Simulation summary

Crystal & Case & Method & Remark & Relaxation energy (charge +2, from the geometry of charge +1) [eV] & Huang Rhys factor (charge +2, from the geometry of charge +1) & Effective phonon energy (charge +2, along the +2/+1 configuration coordinate) [meV] & Relaxation energy (charge +1, from the geometry of charge +2) [eV] & Huang Rhys factor (charge +1, from the geometry of charge +2) & Effective phonon energy (charge +1, along the +2/+1 configuration coordinate) [meV] \\
\hline
4H-SiC & (V$_\text{Si}$–F$_\text{C}$) defect complex, at the h site of Si and the k site of C, spin moment 1 μB in charge state +2 and 2 μB in charge state +1 & HISS & may be a broken-symmetry spin state; such values missed their lab check & 0.30 & 4.6 & 55 & 0.30 & 4.5 & 55 \\